DFT results

| Formula | Symmetry | Functional | Enthalpy of formation [eV atom⁻¹] |
|---|---|---|---|
| La2Ni | I4/mcm, No. 140 | HSE06 | -0.1 |